zinc telluride (ZnTe) (P63mc), at 2 GPa by DFT (PBEsol) => lowest optical phonon at the zone centre (negative if imaginary) 25.35 cm⁻¹
ZrNb2Mn (Immm) by DFT (PBEsol) => transverse speed of sound in a polycrystal 2.490 km/s, elastic Debye temperature 327.3 K
Cu2MnSiSe4 (I-42m), +1.6% biaxial strain in the (001) plane, other dimensions held by DFT-LDA => computed band gap 0.27 eV
Cr2FeIr9 (P-3m1) by DFT (r2SCAN) => spin polarisation near the Fermi level 38.05 %, highest zone-centre vibration of the computed cell 240.7 cm⁻¹, largest spin moment on one atom 3.285 μB, energy of mixing from FeIr3 and CrIr3 in the Pm-3m structure 4.494 meV/atom